First-principles data

- Cu2Au2Sb (P4/mbm): DFT-r2SCAN mean Bader basin volume (Cu) 11.4 Å³, mean Bader basin volume (Au) 20.0 Å³, mean Bader basin volume (Sb) 21.0 Å³
- Ir₃TiNa₃S₈ (R3̄m): DFT-r2SCAN mean Bader basin volume (Na) 9.4 Å³, mean Bader basin volume (Ti) 9.1 Å³, mean Bader basin volume (Ir) 15.8 Å³, mean Bader basin volume (S) 25.0 Å³